DFT results

Q: What does LDA give for the (111) surface of fluorite-type CoSi2 (Fm-3m) (9.2 Å film)?
A: The density of states within about 0.2 eV of the Fermi energy is 0.649 states/eV per atom.

Task: estimate the PET-OMAD-S (machine-learned potential) result for a Pt1 Sn2 Zn1(10-10) slab (P-3m1) (slab thickness = 3.8 Å).
Answer: specific surface energy 0.77 J m-2

Task: estimate the r2SCAN result for ordered Sn2.5Ge0.5C2 (R3m).
Answer: atomic volume 18.2 Å3/atom

Task: estimate the PBEsol result for a Cl6 Rb2 Sb1(111) slab (Fm-3m) (slab thickness = 11.7 Å).
Answer: electron work function 5.21 eV